Calculated properties

formula; system; theory; remark; result
ZnEt2 adsorbed on bare amorphous InGaZnO4; 0.86 intact molecules per nm²; HSE06-D3//r2SCAN+rVV10; "not checked against measurements; one small patch, and a learned potential made the glass; at best metastable, as a reacted form is lower in r2SCAN+rVV10"; adsorption energy (negative if bound) -1.66 eV
α-cristobalite SiO2(101) slab terminated by 4.9 single Si–OH groups per nm² of surface; "etch step (*O)2(*S)SiF + HCl(g) → (*O)2SiClF + *SH (HCl breaking the Si-S back bond; S in place of one of the site's O neighbours), A_cell = 1.63 nm²"; HSE06-D3(BJ)//r2SCAN+rVV10; not checked against measurements; "adsorption energy before reaction (negative if bound) -0.33 eV; reaction energy (from the separated reactants to the product) 0.64 eV"